Calculated properties

| Formula | Symmetry | System | Method | Remark | Result |
|---|---|---|---|---|---|
| Mg2Cd2HgTe5 | Cm | - | DFT (r2SCAN) | - | minimum first-shell distance around Cd 2.837 Å; longest center-to-vertex distance in the Cd coordination polyhedron 2.846 Å |
| CdSSeSn | P2/m | - | DFT (r2SCAN) | - | minimum first-shell distance around Cd 2.790 Å; longest center-to-vertex distance in the Cd coordination polyhedron 2.849 Å |
| CdMg4O6Zn | C2 | - | hybrid DFT (HSE06) | - | minimum first-shell distance around Cd 2.252 Å; longest center-to-vertex distance in the Cd coordination polyhedron 2.299 Å |
| AgAlCd2Se4 | Cm | - | hybrid DFT (HSE06) | - | minimum first-shell distance around Cd 2.577 Å; longest center-to-vertex distance in the Cd coordination polyhedron 2.760 Å |
| Cd2ZnWO6 | P21/c | - | hybrid DFT (HSE06) | - | minimum first-shell distance around Cd 2.248 Å; longest center-to-vertex distance in the Cd coordination polyhedron 2.790 Å |
| Cd3S2Se4Zn3 | Pm | - | DFT (r2SCAN) | - | minimum first-shell distance around Cd 2.542 Å; longest center-to-vertex distance in the Cd coordination polyhedron 2.649 Å |
| Ag2CdS2Se2Si | C2 | - | hybrid DFT (HSE06) | - | minimum first-shell distance around Cd 2.592 Å; longest center-to-vertex distance in the Cd coordination polyhedron 2.673 Å |
| Ag3Cd2CuGe2S2Te6 | P1 | at p = 8 GPa | hybrid DFT (HSE06) | doubtful: two programs disagree under PBEsol | minimum first-shell distance around Cd 2.620 Å |
| AsCdI | P2_1/m | - | rVV10 | - | minimum first-shell distance around Cd 2.693 Å; longest center-to-vertex distance in the Cd coordination polyhedron 2.847 Å |
| Cd2Hg2MgTe5 | C2/m | - | DFT (r2SCAN) | - | minimum first-shell distance around Cd 2.997 Å; longest center-to-vertex distance in the Cd coordination polyhedron 3.125 Å |